Formula; Space group; System; Functional; Remark; Result
rocksalt tantalum monocarbide; Fm-3m, no. 225; -; r2SCAN; -; "ω_log (r2SCAN) 19.8 meV; defect-free London length λL with the r2SCAN functional 33 nm; clean-limit coherence length (r2SCAN) 58 nm; relative spread of the superconducting gap Δk across the Fermi surface in r2SCAN 26 %; r2SCAN product λ⟨ω²⟩ of EPC constant and mean square phonon frequency 1236 meV²"
Ta3Te2; R32; -; r2SCAN; -; atomic volume 24.4 Å³/atom
NaLaSe4; P4/nbm; -; HSE06; -; calculated smallest direct gap 2.18 eV
RuZnO4; P2/c, no. 13; -; r2SCAN; -; formation energy -1.12 eV atom⁻¹
CeSr3S7; Imm2, no. 44; -; r²SCAN's bands fitted to HSE06's (with spin-orbit coupling); -; HSE06 band gap of the underlying bands, including spin–orbit coupling 1.81 eV
Ti4O5; I4/m; -; r²SCAN+rVV10; -; formation energy -3.03 eV atom⁻¹
Th5Ge4Te; Immm; -; r²SCAN+rVV10, from the Fermi surface; -; average Drude plasma frequency 3.13 eV
Sr3GeO5 (101); I4/mcm, no. 140; -; r2SCAN; -; surface formation energy 0.90 J/m^2
GdLiCl4; I4_1/a, no. 88; -; Boltzmann equation in r²SCAN+rVV10; without scattering by spins; "ratio of κL in the most conductive direction to that in the least conductive at room temperature (Boltzmann transport, r²SCAN) 1.14; κ_lat along the lowest-conductivity axis (T = 300 K, BTE, r²SCAN) 1.55 W/(m K); average lattice thermal conductivity at room temperature (r2SCAN+rVV10) 1.62 W/(m K)"
ordered Mg0.75Zn0.25S; P-43m, no. 215; temperature: 600; Boltzmann equation in r²SCAN; -; "directionally averaged lattice thermal conductivity κL at 600 K from the r2SCAN phonon BTE 7.98 W/(m K); κ_lat along the lowest-conductivity axis (T = 600 K, BTE, r²SCAN) 7.98 W/(m K); ratio of κL in the most conductive direction to that in the least conductive at 600 K (Boltzmann transport, r²SCAN) 1.00; mean phonon Γ/ω at 600 K (r2SCAN BTE) 2.08 %"
Sr3B2N4; Pm-3m, no. 221; -; r²SCAN+rVV10; -; formation energy -1.32 eV atom⁻¹
Pd5Se4; P2_1/c, no. 14; -; r2SCAN; -; formation energy -0.33 eV atom⁻¹
Sc4TiNi5; P4/mmm; (111) surface, no spin; r2SCAN; -; work function 3.51 eV
X2-scandium oxyorthosilicate; C2/c, no. 15; -; r2SCAN; -; "shear modulus 70 GPa; Young modulus 178 GPa"
Sb2AsTe (11-23); R-3m, no. 166; -; r²SCAN+rVV10; -; work function 4.37 eV
SnHf3O8; P2, no. 3; -; the Bethe-Salpeter equation (on r²SCAN's bands, from G0W0's gap); -; calculated energy of the lowest optically active exciton (with Eg from G0W0) 5.63 eV
Zr3O3N2; Cmcm, no. 63; -; r²SCAN+rVV10 with independent particles and HSE06's gap; -; "Abbe number (νd) 23.2; polarization anisotropy of the absorption onset 0.30 eV; independent-particle electronic dielectric constant 5.09; photovoltaic efficiency limit for an absorber thickness of 500 nm 0.0 %; α(589 nm) 0.00 per μm"
Cu2SiS3; Cmc2_1, no. 36; -; r²SCAN+rVV10; -; "shear modulus 40 GPa; Young modulus 104 GPa"
Zn2Cu5Ge; Pm, no. 6; -; r2SCAN; -; "D_calc 8.70 g cm⁻³; energy above the lowest-energy combination of other phases 41 meV per atom; atomization energy per atom 3.32 eV atom⁻¹; total density of states (TDOS) at EF 0.27 per eV per atom"
TaInS2 (0001); P-6m2, no. 187; -; r²SCAN+rVV10; -; surface formation energy 0.48 J/m^2
Sc8As4S3; C2/m, no. 12; -; r2SCAN; -; minimum over directions of the phonon-limited resistivity ρ at room temperature (r2SCAN, with SOC correction if any) 42.42 μΩ·cm
Ni3Zn2SbO8; R-3m, no. 166; -; r2SCAN; -; "D_calc 6.20 g cm⁻³; energy above the lowest-energy combination of other phases -22 meV per atom; atomization energy per atom 4.45 eV atom⁻¹; total density of states (TDOS) at EF 0.20 per eV per atom"
GaMg2PN4; Pc, no. 7; -; a learned potential, harmonic, on a structure that the potential relaxed and DFT didn't; -; "minimum optical mode frequency at Γ from a machine-learning force field (MLFF, imaginary modes negative) 168 cm⁻¹; MLIP highest zone-center phonon frequency without the non-analytical correction 955 cm⁻¹; phonon ω_min over cell-doubling q (ML potential, < 0 if imaginary) 129 cm⁻¹; frequency of the most unstable phonon mode with a machine-learned interatomic potential (negative, or 0 if all modes are stable) 0 cm⁻¹; highest phonon frequency from a machine-learned interatomic potential 1052 cm⁻¹; ⟨ωph⟩ (ML potential) 499 cm⁻¹"
IrSmSb; Pnma, no. 62; gap: HSE06, wavelength: 193, period: 100, width: 30, height: 150; Meep, on r²SCAN+rVV10; -; "extinction ratio of the wire grid at 193 nm 26.2 dB; wire-grid polarizer transmittance at 193 nm 29 %"